Simulation summary

Calculations on the neutral N vacancy (VN) in TiYNO$_{2}$ in I2$_{1}$2$_{1}$2$_{1}$, #24 (40 atoms per supercell) with HSE yield a theoretical widest gap near the Fermi level of 1.178 eV and a theoretical gap between filled and empty levels of 0.000 eV.